1. zinc blende Zn0.67Mg0.33O doped with 4.17% Be on the cation sites, zero external stress, random alloy modelled by one Zn30Mg16Be2O48 SQS: r²SCAN+rVV10 volume per cation site 22.91 Å³
2. polar orthorhombic Hf0.75Zr0.25O2 (space group 29) with cation-site La at 6.25% and compensating O vacancies on 1.56% of the O sublattice, zero external stress, single Hf23Zr7La2O63 SQS cell, concerted ferroelectric switching by O migration across the cation layers via Pbcm: r²SCAN+rVV10 volume per cation site (at the transition state) 33.29 Å³, calculated band gap (at the transition state) 4.00 eV